crystal, space group, case, theory, result
Pt3TeS2Se3, Cm, "sheet, 3 layers", BEEF-vdW, computed smallest direct gap 0.346 eV
MgGa2SnAs4, I-42m, -, SevenNet-l3i5+D3(BJ) (machine-learned potential), volume 25.3 Å³/atom